{"formula": "baddeleyite-type hafnium oxide", "case": "Si at the Hf position paired with the H interstitial (Si_Hf–Hᵢ), charge 0, spin 1/2, about C1 symmetry, nucleus: O with 1 Si at 1.67 Å and 2 Hf at 2.13 to 2.18 Å, 1.67 Å from the atom with the most spin", "xc": "r2SCAN on HSE06 geometries", "remark": "this charge is never the stable one; in a test radical the isotropic part was over 25% off the all-electron value", "¹⁷O isotropic hyperfine coupling constant [MHz]": -59.0, "b(¹⁷O) in A∥ = a + 2b [MHz]": -13.1}
{"formula": "dissociative electron attachment to gas-phase SnF₂Br₂ yielding SnFBr₂⁻ + F", "xc": "PBE0-D3(BJ)//ωB97X-D3(BJ)", "remark": "not checked against measurements", "reaction threshold energy from thermochemistry at 0 K [eV]": 0.44}
{"formula": "gas-phase reaction Ge(NEtMe)4 → Ge(NHMe)(NEtMe)3 + C2H4", "xc": "transition-state theory on r2SCAN-D4//PBE0-D3(BJ)", "remark": "not checked against measurements", "lg(k∞/s⁻¹) at T = 200 °C": -15.6, "lg(k∞/s⁻¹) at T = 300 °C": -10.4, "lg(k∞/s⁻¹) at T = 400 °C": -6.8}
{"formula": "InGaZnO₄ in the amorphous phase", "case": "Zn atom (bonded to 4 O; 3.84 Å from the defect) at interstitial H (charge -1; as a hydroxyl; nearest metals Zn at 2.3 Å, Ga at 2.5 Å, Zn at 2.8 Å, Ga at 2.9 Å and Ga at 3.2 Å)", "xc": "r²SCAN", "remark": "such values missed their lab check; a learned potential made the glass; it may ionize in a larger cell; metals trap two of the electrons, and in HSE06 such forms are almost never as stable as charge +1; includes a lasting rearrangement of the glass", "zinc-67 quadrupolar coupling C_Q [MHz]": -22.0, "asymmetry parameter η of the electric field gradient tensor": 0.38}
{"formula": "the aqueous cleavage of the Si-Ge bond of Si(GeH3)2(OH)-GeH3 (a cluster model of SiGe) by HF2⁻", "case": "3 further explicit waters, etchant at 1 mol/L, associative path", "xc": "LC-ωPBE-D3(BJ)/SMD//B3LYP-D4", "remark": "this method missed its lab check; a structure keeps a stray imaginary mode", "relative Gibbs energy ΔG of INT2 (bond cleaved, incoming group bound to the central atom, 25 °C, separated reactants as zero) [kJ/mol]": 59.3}
{"formula": "amorphous phase of In-Ga-Zn-O with 1:2:1 cation stoichiometry", "case": "O atom (bonded to 1 In, 2 Ga and 1 Zn; 3.80 Å from the defect) at an O vacancy (charge 0; the missing O was bonded to 1 In, 1 Ga and 1 Zn; nearest metals Ga at 1.6 Å, Zn at 1.8 Å, In at 2.0 Å, Zn at 3.4 Å and Ga at 3.5 Å)", "xc": "r²SCAN", "remark": "such values missed their lab check; a learned potential made the glass", "C_Q (e²qQ/h) of ¹⁷O [MHz]": 4.27, "asymmetry parameter η of the electric field gradient tensor": 0.41}
{"formula": "SiHCH₂CHCH₂* → CH₂CHCH₂* + SiH* on Si-terminated RhSi(011) (MnP-type, b < a < c)", "xc": "RPBE//rev-vdW-DF2", "barrier height from the adsorbed reactant to the transition state [eV]": 0.23}
{"formula": "gaseous BaBr", "case": "name: barium monobromide", "xc": "binary-encounter-Bethe (BEB) theory on Hartree-Fock orbitals with an ωB97M-V threshold", "remark": "not checked against measurements; too low, as an outer core shell is left out", "σ_max (total electron-impact ionization) [Å²]": 11.3, "electron ionization (EI) cross-section peak energy [eV]": 37}